Calculations on IrWO5 (Amm2) with SevenNet-l3i5 (machine-learned potential) yield a Voigt–Reuss–Hill shear modulus of 64.43 GPa, a modulus of elasticity (Hill average) of 173.8 GPa, a ν (Hill average) of 0.349, a longitudinal sound speed in the polycrystalline material of 5.882 km s⁻¹, a transverse sound velocity vt of the polycrystalline aggregate of 2.833 km s⁻¹ and a Debye temperature from elastic constants of 398.5 K.